Calculated properties

[PBEsol + Kubo-Greenwood] cubic aluminum (Al) (Fm-3m, cubic), random substitution of aluminum by zirconium, 12.0 defects per 100 lattice sites, static lattice, directionally averaged: residual resistivity ρ_0 = 67.1 μΩ cm, concentration-normalised residual resistivity of the defects = 5.6 μΩ cm per % of sites
[PBEsol + Kubo-Greenwood] OsAl (Pm-3m), antisite disorder, long-range order parameter 0.75, where 1 is ordered and 0 random, begun with parallel moments, atoms at rest, averaged over directions, two spin channels in parallel (remark: not checked against measurements; spin mixing could raise it; spin-orbit coupling, which is left out, would probably raise it; relaxed without spin): residual resistivity ρ_0 = 145 μΩ cm
[LDA + Kubo-Greenwood on PBEsol geometries] tetragonal molybdenum disilicide (MoSi2) (I4/mmm, tetragonal), random substitution of silicon by molybdenum, defect concentration 3.2 per 100 sites overall, 5% on the Si sublattice, FM starting configuration, frozen lattice, orientationally averaged, 1/ρ = 1/ρ_↑ + 1/ρ_↓ (remark: spin mixing could raise it; the true value may be far higher, owing to localization; the host has few or slow carriers, so it may be off severalfold; relaxed without spin): residual resistivity ρ_0 = 379 μΩ cm, concentration-normalised residual resistivity of the defects = 120 μΩ cm per % of sites
[PBEsol + Kubo-Greenwood] cubic cobalt aluminide (CoAl) (Pm-3m, cubic), random substitution of cobalt by aluminum, defect concentration 11.8 per 100 sites overall, 24% on the Co sublattice, FM starting configuration, frozen lattice, orientationally averaged, 1/ρ = 1/ρ_↑ + 1/ρ_↓ (remark: spin mixing could raise it; functionals differ widely on it): residual resistivity ρ_0 = 93.9 μΩ cm, concentration-normalised residual resistivity of the defects = 8.0 μΩ cm per % of sites
[LDA + Kubo-Greenwood on PBEsol geometries] cubic copper (Cu) (Fm-3m, cubic), random substitution of copper by niobium, 12.0 defects per 100 lattice sites, static lattice, directionally averaged: residual resistivity ρ_0 = 123 μΩ cm, concentration-normalised residual resistivity of the defects = 10 μΩ cm per % of sites
[r²SCAN + Kubo-Greenwood on PBEsol geometries] cubic ruthenium aluminide (RuAl) (Pm-3m, cubic), random substitution of aluminum by germanium, concentration 12% on the aluminum sublattice, 6.1 per 100 sites overall, frozen ions, orientationally averaged: residual resistivity ρ_0 = 2.5 μΩ cm, concentration-normalised residual resistivity of the defects = 0.41 μΩ cm per % of sites
[r²SCAN + Kubo-Greenwood on PBEsol geometries] cubic tantalum metal (Ta) (Im-3m, cubic), random substitution of tantalum by tin, 12.0 defects per 100 lattice sites, static lattice, directionally averaged: residual resistivity ρ_0 = 83.0 μΩ cm, concentration-normalised residual resistivity of the defects = 6.9 μΩ cm per % of sites
[r²SCAN + Kubo-Greenwood on PBEsol geometries] cubic titanium mononitride (TiN) (Fm-3m, cubic), random substitution of nitrogen by fluorine, concentration 24% on the nitrogen sublattice, 12.0 per 100 sites overall, frozen ions, orientationally averaged: residual resistivity ρ_0 = 111 μΩ cm, concentration-normalised residual resistivity of the defects = 9.2 μΩ cm per % of sites
[PBEsol + Kubo-Greenwood] hexagonal Zr4Al3 (P6/mmm, hexagonal), random substitution of aluminum by zirconium, concentration 14% on the aluminum sublattice, 6.2 per 100 sites overall, frozen ions, orientationally averaged: residual resistivity ρ_0 = 112 μΩ cm, concentration-normalised residual resistivity of the defects = 18 μΩ cm per % of sites
[PBEsol + Kubo-Greenwood] cubic cobalt disilicide (CoSi2) (Fm-3m, cubic), random substitution of cobalt by iridium, concentration 36% on the cobalt sublattice, 12.1 per 100 sites overall, frozen ions, orientationally averaged (remark: a cell changed shape, which a film might not allow): residual resistivity ρ_0 = 44.7 μΩ cm, concentration-normalised residual resistivity of the defects = 3.7 μΩ cm per % of sites
[r²SCAN + Kubo-Greenwood on PBEsol geometries] tetragonal titanium trialuminide (Al3Ti) (I4/mmm, tetragonal), site-exchange disorder, D0₂₂, LRO parameter 0.50 (1 = perfect order, 0 = random), FM starting configuration, no lattice vibrations, orientation-averaged, spin channels conducting in parallel (remark: not checked against measurements; spin mixing could raise it; a cell changed shape, which a film might not allow; this functional tends to overestimate metals' moments; relaxed without spin): residual resistivity ρ_0 = 147 μΩ cm
[PBEsol + Kubo-Greenwood] cubic nickel monoaluminide (NiAl) (Pm-3m, cubic), random substitution of aluminum by niobium, defect concentration 11.8 per 100 sites overall, 24% on the Al sublattice, FM starting configuration, frozen lattice, orientationally averaged, 1/ρ = 1/ρ_↑ + 1/ρ_↓ (remark: spin mixing could raise it): residual resistivity ρ_0 = 114 μΩ cm, concentration-normalised residual resistivity of the defects = 9.7 μΩ cm per % of sites